Calculated properties

(101) face of α-cristobalite (SiO2) bearing 4.9 OCH3 groups per square nanometer, reaction OMe* + MoCl5 → Cl* + MoCl4(OMe), 1.63 nm² cell, gas at 10 Pa by transition-state theory on optB88-vdW//r2SCAN+rVV10 (remark: not checked against measurements; with estimated vibrations) → log10 of the rate constant of desorption of the gaseous product in s⁻¹ (250 °C) 11.8